Simulation summary

CsRbAg6Te3S (#8) / HISS+SOC / mixing energy relative to CsRbAg6Te4 and CsRbAg6S4 in the C2/m structure: 2.702 meV atom⁻¹